Calculated properties

## Nb2VO7 [P21/c]
r2SCAN+U+rVV10 results
remark: the magnetic order is undecided
net magnetization: 0.1 Bohr magnetons per atom

## orthorhombic erbium manganite [Pnma]
HSE06 results
remark: 4f moments left out
net magnetization: 0.0 Bohr magnetons per atom

## cubic Y3VPd12 intermetallic [Im-3m]
r2SCAN results
K0: 144 GPa

## monoclinic yttrium scandium oxide (YSc3O6) [P21/m], (30-1)-oriented surface
r2SCAN results
ionization potential (IP): 6.2 eV

## orthorhombic germania [Pnma]
GW (G0W0 from r2SCAN) results
calculated Eg: 5.0 eV
expt.: GeO2 (rutile, P42/mnm): optical gap = 5.35 eV (direct-allowed transition)

## monoclinic potassium sodium mercury germanide (KNaHgGe) [P21/m]
r2SCAN+rVV10 results
mean atomic volume: 29 Å^3/atom

## triclinic barium silver carbide (Ba2AgC) [P-1]
r2SCAN results
ρ: 4.61 g/cm³
formation energy with respect to competing phases: 34 meV per atom
E_coh: 3.80 eV/atom
electronic DOS g(EF): 0.73 per eV per atom

## cubic gadolinium titanium oxide (Gd3TiO6) [Ia-3]
r2SCAN+U results
remark: the magnetic order is undecided
net magnetization: 0.1 Bohr magnetons per atom